PBE0-D3(BJ) predicts that the gas-phase reaction MoCl5(AsH3) → MoCl5 + AsH3 has a reactant Mo-As distance to the leaving group of 2.710 Å, a Wiberg-Mayer bond order to the leaving group (total) of 0.45, a relaxed stretching force constant of the bond being broken of 76 N/m, a q_Bader(LG), reactant (LG = leaving group) of 0.25 e and an electronic dissociation energy with fragments kept at their geometries in the reactant of 99 kJ/mol.